DFT-r2SCAN run on NaAuGe (Pnma) finished: net magnetic moment = 0.00 μB per atom
DFT-PBE run on SnRhW6 (Pm-3) finished: volume = 16.3 Å³ per atom
r2SCAN+U run on CrCa2SbO6 (P-31c) finished: formation energy = -2.56 eV per atom
DFT-PBE run on MnCrTe2 (P-3m1) finished: volume = 22.7 Å³ per atom
r2SCAN+U run on CoCuF6 (P2/c) finished: density = 4.27 g/cm³, energy above competing phases = 3 meV/atom
DFT-r2SCAN run on ZnSrAsF (P4/nmm) finished: density = 5.35 g/cm³, energy above competing phases = -18 meV/atom, cohesive energy = 3.87 eV/atom
PBE+U run on CuCr2O4 (P21/c) finished: density = 5.42 g/cm³ [observed: CuCr2O4 (phase not stated): density = 5.4 g/cm³ (tetragonal crystals)]
DFT-r2SCAN run on Os3EuB2 (P6/mmm) finished: largest atomic moment = 6.57 μB, magnetisation = 0.84 T, size of the spin polarisation at Fermi level = 44 %, lead of parallel spins over the best other order = 15 meV per magnetic atom
r2SCAN+rVV10 run on AlTlSiTe4 (I222) finished: density = 5.40 g/cm³, energy above competing phases = 1 meV/atom, cohesive energy = 3.34 eV/atom
constrained RPA (on r2SCAN's bands without spin) run on TiCl3 (P-1) finished: Hund's coupling J in the frontier d bands by constrained RPA = 0.42 eV, ratio of the cost of moving an electron between two ions to its orbitals' spread by hopping = 3.23, ratio U/W of the frontier d bands by constrained RPA = 4.74, repulsion U in the frontier d bands by constrained RPA = 4.2 eV
DFT-r2SCAN run on GdRb3O3 (Cmce) finished: volume = 23.1 Å³ per atom
r2SCAN+U+rVV10 run on WVRbBr6 (P21/m) finished: net magnetic moment = 0.00 μB per atom
DFT-r2SCAN run on ScVNiB6 (Pmma) finished: volume = 8.4 Å³ per atom
DFT-r2SCAN run on Cr2Mn2NiSe6 (R3) finished: formation energy = -0.75 eV per atom
DFT-r2SCAN run on Na2S3O10 (C2) finished: formation energy = -1.56 eV per atom
DFT-PBE run on double perovskite ReCoCa2O6 finished: density = 6.02 g/cm³, energy above competing phases = 54 meV/atom, cohesive energy = 5.62 eV/atom
DFT-HSE06 run on Cd3In2Si3O12 (Ia-3d) finished: formation energy = -2.06 eV per atom
r2SCAN+U run on Ga3Fe5Co4O16 (Pm) finished: density = 5.50 g/cm³, energy above competing phases = 28 meV/atom
DFT-PBE run on Mg3B5C (P-62m) finished: density = 2.78 g/cm³, cohesive energy = 4.97 eV/atom, states at Fermi level = 0.11 per eV per atom
DFT-HSE06 run on UBaRa2O6 (Fm-3m) finished: calculated least direct gap = 4.02 eV
DFT-r2SCAN run on SnLi4S4 (C2/c) finished: calculated band gap = 2.82 eV [observed: SnLi4S4 (orthorhombic, Pnma): band gap = 3.54 eV]
r2SCAN+U, with Eu²⁺ and U = 5 eV run on CaEu2H6 (P-6) finished: position of the lowest empty 4f level by r2SCAN+U = 11.3 eV, position of the highest filled 4f level by r2SCAN+U = 1.2 eV
PBE0 run on HeNaCl (F-43m) finished: formation energy = -1.10 eV per atom
r2SCAN+D4 run on ordered Ge0.5Si0.5F4 (P-421m) finished: density = 2.80 g/cm³, energy above competing phases = 6 meV/atom
DFT-r2SCAN run on SrBa2Cl6 (Immm) finished: density = 3.37 g/cm³, energy above competing phases = 6 meV/atom, cohesive energy = 4.43 eV/atom
DFT-HSE06 run on charge-disproportionated FeCaO3 finished: calculated least direct gap = 1.50 eV, density = 4.51 g/cm³
DFT-r2SCAN run on Sc2Ni6B (Fm-3m) finished: largest atomic moment = 0.15 μB, magnetisation = 0.09 T, size of the spin polarisation at Fermi level = 48 %, lead of parallel spins over the best other order = 3 meV per magnetic atom
DFT-r2SCAN run on Mo3CsSe3 (P63/m) finished: density = 5.92 g/cm³, cohesive energy = 4.47 eV/atom [observed: density = 6.15 g/cm³ (X-ray density)]
HSEsol run on ZnBaS2 (P3121) finished: volume = 26.4 Å³ per atom
r2SCAN+U run on CoMnO4H (P21) finished: bulk modulus = 204 GPa
r2SCAN+U run on NaMnCrF6 (P321) finished: largest atomic moment = 4.27 μB, magnetisation = 0.83 T, lead of parallel spins over the best other order = 1 meV per magnetic atom [observed: NaMnCrF6 (phase not stated): saturation moment per atom = 0.67 μB (4.2 K)]
DFT-PBE run on BeRe3Ti3Si2 (P-62m) finished: formation energy = -0.60 eV per atom